We ran r2SCAN on Ga2AlAsSb2 (space group Cmc2_1) and found that its formation enthalpy is -0.28 eV per atom. When LiSi2N3 (space group Cmc2_1) is calculated with PBEsol, the formation enthalpy is -1.29 eV per atom. We ran LDA on Y4Ga3AlN8 (space group Pm) and found that its formation enthalpy is -1.30 eV per atom. When ZnGeCSe (space group R3m) is calculated with PBE, the formation enthalpy is 0.20 eV per atom. We ran MACE-MPA-0 (machine-learned potential) on a sheet of CuSnO2 (space group P4mm) (1L) (remark: doubtful: it includes the strain energy of another functional's geometry) and found that its formation enthalpy is -0.96 eV per atom. We ran r2SCAN on Hf2TaNbWC5 (space group Cm) and found that its formation enthalpy is -0.75 eV per atom. When lead(II) selenide (space group Cmcm) is calculated with rev-vdW-DF2, the formation enthalpy is -0.53 eV per atom. Experimentally, PbSe (Fm-3m) has a formation enthalpy of -102.9 kJ/mol, or -0.5332 eV/atom (298 K). When Pd6SiGe2 (space group P-6) is calculated with PBEsol, the formation enthalpy is -0.64 eV per atom.